DFT results

Crystal, Symmetry, System, Functional, Remark, Result
PbSiS2Se2, C2, -, DFT (PBEsol), without LO-TO splitting, highest phonon wavenumber at q = 0 (without LO–TO splitting) 528 1/cm
Al4NP2Sb, P-4m2, +1.6% biaxial strain in the (110) plane, SOGGA, -, calculated band gap 0.00 eV